{"compound": "CuAu-I ordered In₀.₅Ga₀.₅As", "space_group": "P-4m2", "system": "migration of the Ca interstitial, an ordered alloy, path: the lowest for long-range travel within one plane, charge +2", "method": "GGA-PBEsol", "remark": "a rival form or path lies close; not checked against measurements", "lowest eigenvalue of the saddle-point elastic dipole tensor relative to the orientation-averaged ground state (positive for lattice expansion) [eV]": -4.2, "second-largest eigenvalue of the migration dipole tensor P_sad − ⟨Pgs⟩, ground state averaged over its orientations, positive sign for dilation [eV]": 5.2, "largest principal value of the saddle-point elastic dipole tensor relative to the orientationally averaged ground-state dipole tensor (positive for lattice expansion) [eV]": 6.6}
{"compound": "carbon (C)", "space_group": "Fd-3m", "system": "In–vacancy pair moving on the C sublattice, path: the lowest for long-range travel, charge -2", "method": "r²SCAN", "remark": "depends on the cell's size; this method missed its lab check", "lowest eigenvalue of the saddle-point elastic dipole tensor relative to the orientation-averaged ground state (positive for lattice expansion) [eV]": -23.2, "second-largest eigenvalue of the migration dipole tensor P_sad − ⟨Pgs⟩, ground state averaged over its orientations, positive sign for dilation [eV]": 24.2, "largest principal value of the saddle-point elastic dipole tensor relative to the orientationally averaged ground-state dipole tensor (positive for lattice expansion) [eV]": 51.8}
{"compound": "3C-silicon carbide", "space_group": "F-43m", "system": "migration of the K interstitial, path: the lowest for long-range travel, charge +1", "method": "r²SCAN", "remark": "a change of spin could lower the barrier; not checked against measurements", "lowest eigenvalue of the saddle-point elastic dipole tensor relative to the orientation-averaged ground state (positive for lattice expansion) [eV]": -5.9, "second-largest eigenvalue of the migration dipole tensor P_sad − ⟨Pgs⟩, ground state averaged over its orientations, positive sign for dilation [eV]": 2.1, "largest principal value of the saddle-point elastic dipole tensor relative to the orientationally averaged ground-state dipole tensor (positive for lattice expansion) [eV]": 17.1}
{"compound": "zinc-blende GaP", "space_group": "F-43m", "system": "B migration by the interstitial mechanism, path: the lowest for long-range travel, charge -1", "method": "GGA-PBEsol", "remark": "a rival form or path lies close; not checked against measurements", "lowest eigenvalue of the saddle-point elastic dipole tensor relative to the orientation-averaged ground state (positive for lattice expansion) [eV]": -5.3, "second-largest eigenvalue of the migration dipole tensor P_sad − ⟨Pgs⟩, ground state averaged over its orientations, positive sign for dilation [eV]": 0.0, "largest principal value of the saddle-point elastic dipole tensor relative to the orientationally averaged ground-state dipole tensor (positive for lattice expansion) [eV]": 11.9}